VO(OH)⁻ + O dissociation channel of isolated VO2(OH)⁻ by ωB97M-V//ωB97X-D3(BJ) (remark: not checked against measurements; unsure, as CCSD(T) disagrees) → reaction energy for dissociation at 0 K 6.65 eV
gas-phase dissociation TiCpH⁻ → TiH⁻ + Cp by ωB97M-V//ωB97X-D3(BJ) (remark: not checked against measurements; a ground state's spin is unsure; more diffuse functions might bind the anion more) → reaction energy for dissociation at 0 K 3.87 eV
reaction Ru(OH)3⁺(g) → Ru(OH)2(g) + OH⁺(g) by ωB97M-V//ωB97X-D3(BJ) (remark: not checked against measurements) → reaction energy for dissociation at 0 K 7.41 eV
gas-phase dissociation Ta(NtBu)H2⁺ → Ta(NtBu)H + H⁺ by ωB97M-V//ωB97X-D3(BJ) (remark: not checked against measurements; a ground state's spin is unsure; spin-contaminated; lacks the spin-orbit correction) → reaction energy for dissociation at 0 K 9.85 eV
Mn(CO)5⁻ + H dissociation channel of isolated MnH(CO)5⁻ by ωB97M-V//ωB97X-D3(BJ) (remark: not checked against measurements; far from the other functionals; the double hybrid and the other functionals disagree) → reaction energy for dissociation at 0 K 0.89 eV
gas-phase dissociation Ir(thd)(CO)⁺ → Ir(CO) + thd⁺ (rearranged), thd: 2,2,6,6-tetramethyl-3,5-heptanedionato by ωB97M-V//ωB97X-D3(BJ) (remark: not checked against measurements) → reaction energy for dissociation at 0 K 2.48 eV
gas-phase elimination of an atomic oxygen anion from BiOCl⁻ to leave BiCl by ωB97M-V//ωB97X-D3(BJ) (remark: not checked against measurements) → reaction energy for dissociation at 0 K 3.93 eV
gas-phase reaction Cu(CO)⁺ → Cu + CO⁺ by ωB97M-V//ωB97X-D3(BJ) (remark: not checked against measurements) → reaction energy for dissociation at 0 K 8.11 eV